DFT results

According to DFT (r2SCAN), orthorhombic Zr₄InC₂ in Cmcm, no. 63 has a shear modulus G of 93 GPa and an E of 232 GPa. According to DFT (r2SCAN), the (221) surface of Nb6RhAu in Pm-3 has a work function Φ of 3.88 eV.